{"compound": "amorphous Ta₂O₅ with a surface OH concentration of 4.7 per nm²", "system": "reaction O-H* + O-AlMe(OiPr)* → (O)2Al(OiPr)* + CH4 (later ligand exchange; following O-H* + AlMe2(OiPr) → O-AlMe(OiPr)* + CH4; the grafted Al is bonded to one O and one OH of the surface), 1.27 nm² surface cell", "method": "r2SCAN+rVV10", "remark": "one patch of a glass that a learned potential made", "ZPE contribution to the activation energy [eV]": -0.09}
{"compound": "amorphous mixed oxide of indium, gallium and zinc in the atomic proportions 10:1:1", "system": "Ga atom (bonded to 4 O; 3.18 Å from the defect) at interstitial H (charge -1; as H on metal; nearest metals In at 1.8 Å, In at 2.8 Å, Zn at 2.9 Å, Ga at 3.2 Å and In at 3.2 Å)", "method": "HSE06 on r2SCAN geometries", "remark": "such values missed their lab check; a learned potential made the glass; usually not the lowest form at this charge; includes a lasting rearrangement of the glass", "C_Q (e²qQ/h) of ⁷¹Ga [MHz]": -10.6}
{"compound": "clean (1̄11) face of HfO₂ in the monoclinic phase", "system": "surface Hf atom (bonded to 6 O, and to N of the adsorbate; 0.9 Å below the adsorbate-free surface's top heavy atom; one of 2 alike) beside the adsorbed product of the step SiH(NMe2)3 → SiH(NMe2)2* + NMe2*, adsorbate coverage of 0.76 per nm²", "method": "PBEsol ΔSCF on r2SCAN+rVV10 geometries", "remark": "its lab check passed, but had no case like this; its calibration, in a metal, may not carry over; the product may have lower forms; less sure for a transition metal in a compound", "binding energy E_b of the hafnium 4f7/2 level with respect to the vacuum level of the surface without adsorbates (calibrated to one measured line) [eV]": 21.45}
{"compound": "IrO₂", "space_group": "#136", "system": "vacancy-mediated migration of Li, substituting for Ir, as a complex with a vacant Ir site", "method": "r²SCAN", "remark": "this method missed its lab check; a structure wasn't relaxed in its final electronic state", "activation energy for diffusion with a frozen-in vacancy concentration [eV]": 4.26}
{"compound": "isolated Al adatom on Hf(0001) at an A step (square microfacet)", "method": "transition-state theory on RPBE with PBEsol's prefactor", "remark": "the same calculation in r2SCAN+rVV10 missed its lab check on barriers; the slab's magnetism may be an artefact", "ledge-diffusion hop rate per path along the step bottom at 25 °C [s⁻¹]": 1500, "ledge-diffusion hop rate per path along the step bottom at 100 °C [s⁻¹]": 130000, "ledge-diffusion hop rate per path along the step bottom at 250 °C [s⁻¹]": 2e+07, "ledge-diffusion hop rate per path along the step bottom at 400 °C [s⁻¹]": 3.4e+08}
{"compound": "CH₃CHCHC(CH₃)O/Ni₂Al₃(101̄1) (Al-terminated)", "method": "detailed balance with unit sticking on optB88-vdW//rev-vdW-DF2", "remark": "the same calculation in rev-vdW-DF2 missed its lab check on binding energies", "log10 of the desorption rate constant in s⁻¹ at 200 °C": -15.3, "log10 of the desorption rate constant in s⁻¹ at 300 °C": -9.4, "log10 of the desorption rate constant in s⁻¹ at 400 °C": -5.2}
{"compound": "sinoite (Si₂N₂O)", "system": "Al_Si-B_Si associate, charge -1, spin 1/2, about C1 symmetry, nucleus: Si with 1 O at 1.61 Å and 3 N at 1.74 Å, 4.0 Å from the atom with the most spin", "method": "HSE", "remark": "the isotropic part lacks core polarization", "²⁹Si a_iso [MHz]": -4.98, "silicon-29 dipolar hyperfine coupling constant (A∥ − A_iso)/2 [MHz]": -0.94}
{"compound": "[Al(C₉H₆NO)(H₂O)₄]2+ in water", "system": "octahedral, singlet, ligand bound by 1 phenolic O and 1 ring N; ligand, in any protonation state: 8-hydroxyquinolinate", "method": "ωB97M-V/SMD//B3LYP-D4 with no outer waters", "Al–ligand phenolic O Wiberg bond index": 0.48, "WBI between Al and the donor N atom in the ligand ring": 0.39, "lowest Al–O(H2O) WBI": 0.35, "max. WBI(Al–OH2)": 0.37}
{"compound": "excess Rh atom in non-crystalline Ga₂O₃", "system": "E_F at midgap", "method": "r²SCAN", "remark": "not checked against measurements; a learned potential made the glass", "q of the most stable charge state [e]": 2}
{"compound": "bare aluminum (111) substrate", "system": "band of the Ru-C stretch of CH2 bonded to C and Ru (mixed with the skeletal bend at C bonded to three C and Ru; the lower in wavenumber of 2 such; one mode per cell) at the reacting site after the step Ru(dmbd)(CO)3 → Ru(dmbd)(CO)2* + CO* (dmbd = 2,3-dimethylbutadiene), cell area 1.1 nm²", "method": "rev-vdW-DF2", "remark": "such values missed their lab check in r2SCAN+rVV10; the product may have lower forms", "ω_harm [cm-1]": 313}
{"compound": "the gas-phase insertion SiF4 + SiF2 → SiF3SiF3", "method": "ωB97X-D3(BJ)", "first reactant's reacting Si–F bond length [Å]": 1.57, "first-reactant Mayer bond order for the Si–F bond that undergoes reaction": 1.20, "Hirshfeld atomic charge on silicon in reactant 1 [e]": 0.69}
{"compound": "the Σ3 (110)/(114)[1-10] asymmetric tilt grain boundary in rock-salt HfN", "method": "LAK + Landauer transport", "remark": "the same calculation in r2SCAN missed its lab check on pure metals' clean boundaries; may include another fault beside the boundary; a lower structure may exist", "areal resistance [fΩ m²]": 1.91, "mean electron reflection probability for incidence from the (110) grain [%]": 68.8, "mean electron reflection probability for incidence from the (114) grain [%]": 67.6, "Landauer conductance per unit cross-sectional area [×10¹⁵ S/m²]": 0.3578}
{"compound": "pristine (100) face of MgO", "system": "ordered monolayer of the alcohol C18H38O (R-OH → RO* + H*, R = octadecyl, H* on a surface anion)", "method": "optB88-vdW on rev-vdW-DF2 geometries", "remark": "this kind of calculation missed its lab check; at one density or more, protons moved, so the layer isn't quite the equation's product", "SAM packing density with the lowest energy per adsorbate (3.25 vs 3.79 vs 4.55) [molecules/nm²]": 4.55}
{"compound": "Ti", "space_group": "P63/mmc", "system": "interstitial Cl, most stable site, Cl next to 6 Ti, Cl taken from Cl2 gas", "method": "RPBE on rescaled r2SCAN geometries", "remark": "not checked against measurements", "dissolution energy neglecting zero-point vibrations [eV]": -0.01, "dissolution energy with r2SCAN zero-point correction [eV]": 0.04}
{"compound": "CH₃CH* → CH₂CH* + H* on Al/Ru-terminated RuAl(110)", "method": "optB88-vdW//rev-vdW-DF2", "remark": "not checked against measurements", "reaction energy for separately adsorbed reactants and products [eV]": -0.32}
{"compound": "ZnO", "system": "point defect Sr_Zn, zero net charge", "method": "r²SCAN", "off-center displacement of Sr [Å]": 0.03}
{"compound": "α-cristobalite SiO₂(101) slab bearing 4.9 single silanols (≡Si-OH) per square nanometer of surface", "system": "band of the Si-O stretch of OH bonded to Si (mixed with the bend of OH bonded to Si; motion of the slab's own bonds; the higher in wavenumber of 2 such; one mode per cell) at the reacting site before the step O-SiMe3* + SiH2Cl2 → O-SiH2Cl* + SiMe3Cl (earlier: SiMe3(NMe2) binds at O-H and loses NMe2 as HNMe2), cell area 1.6 nm²", "method": "GGA-PBEsol", "remark": "not checked against measurements; rough, from few k-points", "IR intensity per cell summed over both in-plane directions [km/mol]": 39}
{"compound": "pre-reaction complex of the gas-phase protolysis Ta(NH₂)₃F₂ + NH₃ → Ta(NH₂)₄F + HF", "system": "2S+1 = 1", "method": "PW6B95-D3(BJ)//ωB97X-D3(BJ)", "remark": "not checked against measurements", "enthalpy at 298 K with respect to the infinitely separated reactants [kJ mol⁻¹]": -59.9}
{"compound": "the reaction Ni(EtCp)2(g) + 37/2 O2(g) → Ni(s) + 14 CO2(g) + 9 H2O(g)", "method": "r2SCAN+rVV10//rev-vdW-DF2", "remark": "this method missed its lab check, putting depositions too far uphill", "reaction energy from total electronic energies [eV]": -75.99, "Gibbs free energy of reaction at 200 °C and 1 bar partial pressure of each gas [eV]": -77.40, "Gibbs free energy of reaction at 300 °C and 1 bar partial pressure of each gas [eV]": -77.78, "Gibbs free energy of reaction at 400 °C and 1 bar partial pressure of each gas [eV]": -78.18}
{"compound": "amorphous indium tungsten zinc oxide (In:W:Zn = 3:1:2 in atomic ratio) with interstitial hydrogen", "system": "simulation cell of 155 atoms, sample ID 4", "method": "HISS + transition-state theory with r2SCAN prefactors", "remark": "a learned potential made the glass; the activation energy is too high, to judge by measurements on In-Ga-Zn oxides", "log10 of the defect diffusion coefficient in cm²/s for charge state +1 at 100 °C": -23.2, "log10 of the defect diffusion coefficient in cm²/s for charge state +1 at 200 °C": -18.7, "log10 of the defect diffusion coefficient in cm²/s for charge state +1 at 300 °C": -15.8, "log10 of the defect diffusion coefficient in cm²/s for charge state +1 at 400 °C": -13.8}
{"compound": "amorphous mixed oxide of indium, gallium and zinc in the atomic proportions 1:3:2", "system": "O atom (bonded to 2 In and 1 Ga at 1.80 to 2.13 Å), defect-free, melt-quenched sample 6", "method": "HSE06 on r2SCAN geometries", "remark": "such values missed their lab check; a learned potential made the glass", "oxygen-17 quadrupolar coupling C_Q [MHz]": 4.31}
{"compound": "amorphous mixed oxide of indium, gallium and zinc in the atomic proportions 2:1:1", "system": "O atom (neighbours Zn at 2.07 Å (which has 4 O), In at 2.15 Å (5 O), In at 2.26 Å (5 O), In at 2.35 Å (6 O)), defect-free quenched configuration #5, spectral broadening 1 eV, measured ZnO peak used as the energy calibration standard", "method": "r2SCAN with half a core hole", "remark": "such values missed their lab check; a learned potential made the glass", "photon energy at which the O K-edge absorption cross section first reaches 0.25 Mb [eV]": 531.20, "O K-edge XAS centroid (528–548 eV) [eV]": 538.00, "E_peak (O K-edge XAS, peak 1 of 4) [eV]": 533.2, "hν at the 2nd of 4 O K-edge absorption maxima [eV]": 537.8, "oxygen K-edge NEXAFS peak position (3rd peak out of 4) [eV]": 545.5, "O K-edge XANES peak energy (peak 4 of 4) [eV]": 547.4}
{"compound": "gaseous GaHCl", "system": "name: chlorohydridogallium", "method": "binary-encounter-Bethe (BEB) theory on G0W0 levels//ωB97X-D3(BJ)", "remark": "not checked against measurements", "⟨σ_ion v⟩ for Maxwellian electrons at kT_e = 2 eV [m³/s]": 2.8e-16, "⟨σ_ion v⟩ for Maxwellian electrons at kT_e = 3 eV [m³/s]": 2.1e-15, "⟨σ_ion v⟩ for Maxwellian electrons at kT_e = 5 eV [m³/s]": 1.2e-14, "⟨σ_ion v⟩ for Maxwellian electrons at kT_e = 10 eV [m³/s]": 5.7e-14}
{"compound": "tetragonal (P42/nmc) ZrO2 with La on 6.25% of the cation sites and Cl on 3.12% of the anion sites", "system": "stress-free, one quasi-random Zr30La2O62Cl2 cell", "method": "HSE", "remark": "the same calculation in r2SCAN+rVV10 missed its lab check; the tetragonal cell is distorted, and is tetragonal only on average", "mean strain-clamped static permittivity, electronic plus ionic": 33.2, "lowest principal static dielectric constant at constant strain": 23.2, "median principal value of the static relative permittivity tensor, constant strain": 31.8, "maximum principal value of the clamped static dielectric tensor (constant strain)": 44.7}